Simulation summary

With DFT-r2SCAN, we obtain for the (10-10) surface of La3Pd2CuIn3 [P-62m] (6.6 Å film) an electron work function of 2.6 eV.

With HSE12, we obtain for a (110)-oriented film of Na2KP (around 8 Å in thickness, indices relative to the ordered structure's axes, outermost Na exchanged for In) (remark: doubtful) an electron work function of 2.4 eV.

With DFT-r2SCAN, we obtain for the (1 0 0) face of Cu2Y2O5 [C2/m] (11.5 Å thick film) an electron work function of 4.9 eV.

With DFT-r2SCAN, we obtain for the (1 1 1) face of Bi3Ba [Pm-3m] (11.7 Å thick film) an electron work function of 3.1 eV.

With SG4, we obtain for the (010) surface of Zr3Zn4In2 [C2/m] (8.8 Å film) an electron work function of 4.2 eV.

Calculations on the (0 0 1) face of IrMgO4 [P21/c] (10.0 Å thick film) with DFT-PBEsol yield an electron work function of 5.8 eV.

With DFT (LDA), we obtain for the (110) surface of CrNiN2 [I-42d] (6.1 Å film) an electron work function of 5.5 eV.

Calculations on the (10-11) face of In2Ni2Mg3 [R-3m] (11.5 Å thick film) with DFT-PBEsol (remark: doubtful: the cells may differ in a second way, such as a distortion that only some of them made, so their differences needn't come from the stated change) yield an electron work function of 3.5 eV.

With DFT-r2SCAN, we obtain for the (1 1 0) face of Co2Fe3 [P4/mmm] (4.0 Å thick film) an electron work function of 4.7 eV.

Calculations on the (110) surface of Fe4PtPd2Ni3 [P4mm] (5.5 Å film) with DFT-HSE06 yield an electron work function of 4.6 eV.

Calculations on the (10-10) surface of Ti6In2O [P-3m1] (20.3 Å film) with DFT-HSE06 yield an electron work function of 4.1 eV.

Calculations on the (1 1 0) face of PdCoLaP2 [P4/nmm] (8.2 Å thick film) with DFT (LDA) yield an electron work function of 4.2 eV.

Calculations on a sheet of RuI3 [R-3] (5 layers) with r2SCAN+rVV10 yield an electron work function of 5.6 eV.

With DFT-PBEsol, we obtain for the (1 0 0) face of Sn2RhZnSr [P4/nmm] (9.1 Å thick film) an electron work function of 3.9 eV.

With DFT-HSE06, we obtain for the (1 0 0) face of CuPtSrAs2 [P4/nmm] (6.5 Å thick film) an electron work function of 4.2 eV.

Calculations on a (10-10)-oriented film of InRh2Ba (around 12 Å in thickness, indices relative to the ordered structure's axes, outermost Rh exchanged for Ir) with HSE12 (remark: doubtful) yield an electron work function of 3.1 eV.

With DFT-HSE06, we obtain for the (11-20) surface of MgScIr2Ga2 [P-3m1] (8.7 Å film) an electron work function of 4.4 eV.

With DFT-r2SCAN, we obtain for the (1 0 0) face of Sc2Si3 [Fdd2] (6.7 Å thick film) an electron work function of 3.6 eV.

With vdW-DF3-opt1, we obtain for a (110)-oriented film of InCuAuHf (approximately 9 Å thick, with Zn on the outermost Cu sites) an electron work function of 4.5 eV.

With r2SCAN+SOC, we obtain for the (0 0 1) face of Pd2PtLa2 [Immm] (12.1 Å thick film) an electron work function of 2.3 eV.

Calculations on the (1 1 0) face of AlPt5 [P4/mmm] (3.9 Å thick film) with DFT (LDA) yield an electron work function of 5.7 eV.

Calculations on the (10-11) face of Mn3Ge [P63/mmc] (15.0 Å thick film) with DFT-r2SCAN (remark: doubtful) yield an electron work function of 4.0 eV.

With DFT-HSE06, we obtain for the (1 0 0) face of SnZr2Mg [I4/mmm] (8.6 Å thick film) an electron work function of 3.8 eV.

With DFT-r2SCAN, we obtain for the (0 1 0) face of NiTa2Ge [P21/m] (7.2 Å thick film) an electron work function of 4.4 eV.